Calculated properties

Crystal  Symmetry  System  Theory  Remark  Result
WF6 adsorbate on a tetragonal WSi2(112) slab with Si termination and a pre-existing F adlayer of 14.5 atoms nm⁻²  -  surface cell area 1.24 nm²  optB88-vdW//rev-vdW-DF2  the same calculation in rev-vdW-DF2 missed its lab check on clean surfaces; the surface itself rearranges; the layer rearranges into a lower form than its reference; may include a further rebuilding of the surface  ΔE_ads (negative for stable adsorption) -0.55 eV
amorphous In-Ga-Zn oxide (In:Ga:Zn = 2:1:2)  -  O atom (bonded to 2 In and 2 Zn; to 2 In and 1 Zn without the defect; 3.27 Å from the defect) at interstitial H (charge -1; as a hydroxyl; nearest metals Zn at 2.6 Å, Zn at 2.7 Å, In at 2.7 Å, Ga at 3.0 Å and Zn at 3.2 Å)  LAK on r2SCAN geometries  such values missed their lab check; a learned potential made the glass; it may ionize in a larger cell; metals trap two of the electrons, and in HSE06 such forms are almost never as stable as charge +1; includes a lasting rearrangement of the glass  oxygen-17 quadrupolar coupling C_Q 2.33 MHz
HfZrO4  Pc  C on O's site next to Sc on Hf's site, polar orthorhombic phase, Hf and Zr in alternate (001) planes, charge +2, spin 1/2, on the O site with 1 Hf and 2 Zr at a mean 2.11 Å, about C1 symmetry  hybrid DFT (HSE06)  -  sum of C atomic spin populations 0.54 electrons; sum of Hf atomic spin populations 0.00 electrons; sum of O atomic spin populations 0.26 electrons; sum of Sc atomic spin populations 0.08 electrons; sum of Zr atomic spin populations 0.12 electrons
H interstitial in an amorphous Sn-Zn mixed oxide (Sn:Zn = 1:2 by moles of metal)  -  realization no. 4 of the 154-atom cell  DFT (r2SCAN)  a learned potential made the glass; not checked against measurements; the RPA puts such levels lower in energy  charge transition level ε(+1/-1) below the CBM using the lowest-energy site of each charge state (-1 state restricted to the hydride) -1.12 eV; (+1/-1) charge transition level below the conduction band minimum, between the most stable site of each charge state -0.89 eV
bare monoclinic HfO2(-111)  -  one impact of a neutral 50 eV Kr atom, incident along the normal, on a line that passes 0.80 Å from O 1.2 Å below the top and 1.59 Å from Hf 1.2 Å below the top, slab at 0 K, at the moment of the greatest force on the projectile  PBEsol on r2SCAN geometries  not checked against measurements; one trajectory, not a mean  P.E. w.r.t. the resting slab and a non-interacting projectile 18.29 eV
amorphous In-Ga-Zn-O (In:Ga:Zn = 3:2:1)  -  23 non-hydroxyl O atoms (those within 4 Å of the defect) at an O vacancy with two H 2.1 and 4.1 Å away (charge +2; as one H on metal and a hydroxyl; the missing O was bonded to 1 In and 2 Ga; the metals nearest to the vacant site are Ga at 2.4 Å, In at 2.5 Å, Ga at 2.6 Å, In at 3.2 Å and In at 3.3 Å)  DFT (r2SCAN)  not checked against measurements; a learned potential made the glass; without the cell's charged background, about 0.2 eV higher per unit of positive charge  initial-state contribution to the mean oxygen 1s binding-energy shift from the same atoms in the absence of the defect 0.26 eV
individual W adatom on Cu(110) at +1.5% (tensile) in-plane biaxial strain  -  -  RPBE  not checked against measurements; the adatom is metastable, as it's lower once it enters or rearranges the surface; functionals disagree on its spin  second-lowest directional hopping barrier for surface diffusion 1.620 eV; energy barrier for the exchange mechanism with a surface atom 0.088 eV
the reactant complex of the gas-phase insertion TaH3Cp2 + SiF2 → TaH2(SiHF2)Cp2  -  singlet  PW6B95-D3(BJ)//ωB97X-D3(BJ)  not checked against measurements  enthalpy minus the summed enthalpies of the isolated reactants, all at 298 K -66.4 kJ mol⁻¹
solution-phase (water) cleavage of Ge-H in cluster Ge(SiH3)3-H representing SiGe, by H2O aided by NH3  -  3 extra explicit H2O, [etchant] = 1 M, direct route, no adduct  ωB97M-V/C-PCM//B3LYP-D4  this method missed its lab check; ωB97M-V's barriers for Ge and SiGe are far above those from measured etch rates  effective activation Gibbs energy at 25 °C (maximum rise above the lowest preceding minimum, reactants included) 155.7 kJ mol⁻¹; log10(k_Eyring/s⁻¹) per bond at 25 °C with 1 mol/L etchant -14.5
Si(111), with one H on each top Si atom  -  etch step (*Si)2SiBr2 + HBr(g) → (*Si)SiBr3 + *SiH (HBr breaking the Si-Si back bond; once the site has reacted with 1 HBr), 1.15 nm² cell  r2SCAN+rVV10  not checked against measurements; other bonds change too  reaction energy ΔE_r (product relative to isolated reactants) 1.27 eV
scission of surface-bound CHCC(O)CHCHCC into surface-bound CCCHCHCO and CHC on Rh(100)  -  -  rev-vdW-DF2  not checked against measurements  surface reaction energy ΔE, each adsorbate in its own cell -0.63 eV
Si diffusion along the Cu(111)/N-terminated WC-type TaN(0001) coincidence interface  -  commensurate 4:3 interface supercell, rotated 30°, TaN strained -0.6%/-0.6%  RPBE  the same calculation in r2SCAN missed its lab check; an idealized interface  migration barrier of the Si_Cu–V_Cu complex in the [-101] direction 0.81 eV; migration barrier of the Si_Cu–V_Cu complex in the [1-21] direction 0.81 eV
TaCl5 adsorbed on Si-terminated TaSi2(10-12) precovered with 13.8 H per nm²  -  1.53 nm² cell  optB88-vdW//rev-vdW-DF2  the same calculation in rev-vdW-DF2 missed its lab check on clean surfaces; the clean surface was searched harder than the layer; it binds differently on the clean surface  adsorption energy difference from the bare surface (positive if weaker) 0.55 eV
ordered In0.25Al0.75P  P-43m  Sb_P, atomically ordered alloy, each species in equilibrium with its pure elemental phase  r2SCAN with HSE06 band edges  not checked against measurements  defect formation energy E^f for a mid-gap Fermi level 1.26 eV; equilibrium charge state for a mid-gap Fermi level 0.00 e
β-Si3N4  P63/m  (Hf_Si + Hf_Si) complex, charge -1, spin 1/2, about C1 symmetry, nucleus: Si with 4 N at 1.67 to 1.76 Å, 2.99 Å from the atom with the most spin  DD-PBE0 on HSE06 geometries  -  Voronoi spin population of the atom 0.007 electrons
α-cristobalite SiO2(101) with 4.9 Q³ silanols/nm²  -  Si atom (in C4H12NO3Si; bonded to H, O and N, and to O of the surface) of the adsorbed product of the step O-SiH2(NEt2)* + O3 → O-SiH(NEt2)(OOOH)* (earlier: SiH2(NEt2)2 binds at O-H and loses NEt2 as HNEt2), θ = 0.61 nm⁻²  PBEsol ΔSCF on r2SCAN+rVV10 geometries  its lab check passed, but had no case like this; the product may have lower forms  Si 2p3/2 core-level binding energy (CLBE, from the surface's pre-adsorption vacuum level, aligned to one measured peak) 107.72 eV; Si 2p3/2 BE shift from the substrate signal -0.68 eV
hydroxylated α-Al2O3(0001) surface (15.3 bridging OH nm⁻²)  -  reaction O-H* + (O)2TiCl2* → (O)3TiCl* + HCl (later ligand exchange; following O-H* + TiCl4 → O-TiCl3* + HCl and then O-H* + O-TiCl3* → (O)2TiCl2* + HCl; the grafted Ti is bonded to two O and one OH of the surface), 1.37 nm² surface cell  HSE06-D3(BJ)//r2SCAN+rVV10  r2SCAN+rVV10 missed its lab check on barriers; a higher saddle may lie on the way; a lower path may exist; the products lie above the transition state; the saddle covers only part of the step  ΔE‡ 0.44 eV; energetic span of the reaction path, desorption included (largest rise from any state to a later one) 1.09 eV
H2O2-induced oxidation in water of the In–P linkage in an In(OH)2(H2O)–PH2 cluster representing InP  -  reactants plus 6 explicit H2O, etchant conc. 1 M, multistep oxidative route  ωB97M-V/SMD//B3LYP-D4  this method missed its lab check; probably too high, as this functional overestimates saddles with a long O-O bond; includes the metal's uptake of water; the metal may hold too few waters  electronic energy of the second transition state relative to the separated reactants, P-O forms, In-P breaks and O-O breaks 34.1 kJ mol⁻¹
gaseous YMe  -  name: methylyttrium  binary-encounter-Bethe (BEB) theory on G0W0 levels//ωB97X-D3(BJ)  not checked against measurements  total electron-impact ionization cross section at 50 eV 10.6 Å²; total electron-impact ionization cross section at 70 eV 10.2 Å²; total electron-impact ionization cross section at 100 eV 9.33 Å²; total electron-impact ionization cross section at 200 eV 6.83 Å²; total electron-impact ionization cross section at 500 eV 3.80 Å²; total electron-impact ionization cross section at 1000 eV 2.26 Å²
monoclinic (P21/c) Hf0.5Zr0.5O2 with Ge on 6.25% of the cation sites and Ce on 6.25% of the cation sites  -  stress-free, one quasi-random Hf14Zr14Ge2Ce2O64 cell  DFT-LDA  not checked against measurements  one third of the trace of the optical dielectric tensor 5.25
Cl_O in amorphous In-Zn oxide (In:Zn = 1:5)  -  at an O position whose bonds to Zn were 1.96, 1.99, 2.01 and 2.09 Å long before the defect was created  hybrid DFT (HSE06)  a learned potential made the glass; not checked against measurements; one site in one model  Fermi level, counted upwards from the conduction band minimum, at which the ion takes two electrons and parts into a neutral O vacancy and a distant ion (charge +1) 0.89 eV
diamond (C)  -  Co_C, charge state +1  r2SCAN + T-matrix  not checked against measurements  lowest-lying phonon scattering resonance frequency, phase-shift derived, sharp or broad 8.1 THz
bixbyite Y2O3  -  (Si_Y + Zr_Y) complex, charge +1, spin 1/2, on the Y site with 6 O at a mean 2.28 Å and the Y site with 6 O at a mean 2.28 Å, about C1 symmetry, nucleus: Zr with 6 O at 2.05 to 2.76 Å, part of the defect and with the most spin  r2SCAN on HSE06 geometries  this charge is never the stable one  Voronoi spin population of the atom 0.443 electrons
4H-SiC  -  (C_Si + Ti_Si) complex, 4H polytype, charge 0, on the Si site with 4 C at 1.88 to 1.89 Å, atom: C with 3 Si at 1.86 Å and 1 Ti at 2.02 Å, 2.0 Å from the defect  PBEsol ΔSCF on r2SCAN geometries  such values missed their lab check  C 1s binding energy shift with respect to the corresponding site in the pristine bulk -0.51 eV; C 1s core-level binding energy shift relative to the average over C sites in the perfect crystal -0.54 eV